Computed values

Task: estimate the r2SCAN+rVV10 result for a (201̄) slab of SnY₂Te₄ [C2/m, monoclinic] (Te-terminated, with Y beneath, from the bulk band edges).
Answer: electron affinity 4.18 eV

Task: estimate the PBE0 result for the (N_O + Liᵢ) complex in beta-Ga₂O₃ [C2/m, monoclinic].
Answer: transition level above valence band (+2/+1) 1.79 eV and transition level above valence band (+1/0) 2.33 eV

Task: estimate the r²SCAN result for a (010) slab of AlInCu₂Se₃S [P1, triclinic] (Se-terminated, with In beneath and, on the other side, Cu-terminated, with Se beneath).
Answer: mean surface energy 0.45 J/m² and mean tensile surface stress averaged over directions 0.0 N/m

Task: estimate the r²SCAN result for the (10-10) surface of IrGe4 [P3121] (ending in Ge over Ir).
Answer: work function 4.60 eV

Q: What does r2SCAN with HSE06 band edges give for Mg on Ti's site in geikielite (MgTiO3) [R-3]?
A: The transition level above valence band (-1/-2) is 1.86 eV and the transition level below conduction band (-1/-2) is 3.45 eV.

Q: What does r²SCAN give for neutral V_Zr in ZrSrO₃ [Pnma, orthorhombic] (Zr-rich growth conditions)?
A: The change of net moment is 0.0 μB.

Task: estimate the r2SCAN with HSE06 band edges result for Li_Mg in 1:2 ordered perovskite Ta₂MgBa₃O₉ (Δμ at the growth limit of lowest defect ΔHf).
Answer: formation energy with Fermi level in mid gap -0.53 eV

Q: What does r2SCAN+U+rVV10 give for CoSb₂F₁₂ [P1̄, triclinic]?
A: The layer thickness between outermost nuclei is 7.34 Å, the layer spacing in the crystal is 8.12 Å and the shortest contact between layers is 2.82 Å.

Q: What does r2SCAN with HSE06 band edges give for Si on Al's site in Al2O3 [Pna21] (site 4a at 0.18 0.35 0.2, in the growth that favours it most)?
A: The formation energy with Fermi level in mid gap is 0.20 eV.

Q: What does r²SCAN give for a (101̄1) slab of Ti₂CN [R3̄m, rhombohedral] (Ti-terminated, with C beneath)?
A: The work function is 3.20 eV.

Task: estimate the r2SCAN+rVV10 with HSE06 band edges result for Cd vacancy in Cd2ZnTe2Se [Cmc21] (in the growth that favours it most) (remark: further charges may be stable).
Answer: formation energy with Fermi level in mid gap 1.14 eV

Task: estimate the r²SCAN result for Ta₄C₃N [Pm3̄m, cubic].
Answer: nearest neighbours (Ta–C) 2.22 Å and nearest neighbours (Ta–N) 2.22 Å

Q: What does r²SCAN give for a (001) slab of ZnMnHf₂ [P4/mmm, tetragonal] (Zn-terminated, with Hf beneath)?
A: The work function is 4.21 eV.

Q: What does PBE0 give for the (Mg_Zr + Ta_Zr) complex in monoclinic ZrO₂ (remark: the host may rearrange around Mg_Zr–Ta_Zr(+2); the host may rearrange around Mg_Zr–Ta_Zr(+1))?
A: The transition level above valence band (+2/+1) is 0.96 eV.

Task: estimate the RPA+ on HSE06's orbitals result for diffusion of interstitial Si in zinc-blende ZnTe (q=0) (remark: this method missed its lab check).
Answer: migration barrier (in all three dimensions) 0.61 eV

Task: estimate the HSE result for a (132) slab of AlGa₂N₃ [Imm2, orthorhombic] (AlGa2N3-terminated, with AlGa2N3 beneath, from the bulk band edges).
Answer: electron affinity 2.86 eV